DFT results

- amorphous InGaZnO4, In atom (bonded to 5 O at 2.06 to 2.17 Å), defect-free, quenched sample 7: DFT-r2SCAN (remark: such values missed their lab check, which had only other elements; a learned potential made the glass) quadrupole coupling C_Q of ¹¹⁵In 272 MHz, field-gradient asymmetry η 0.47